{"formula": "PdPtAl₄", "sg": "P4/mmm, #123", "xc": "GGA-PBEsol", "bulk modulus B_0 [GPa]": 130}
{"formula": "HfSe₂Cl₂", "sg": "P1̄, #2", "xc": "rVV10", "bulk modulus B_0 [GPa]": 28}
{"formula": "B2NP", "sg": "P-4m2", "xc": "GFN1-xTB (tight binding)", "bulk modulus B_0 [GPa]": 241}
{"formula": "Lu₂CN₂O₂", "sg": "P6₃/mmc, #194", "xc": "GGA-PBEsol", "bulk modulus B_0 [GPa]": 139}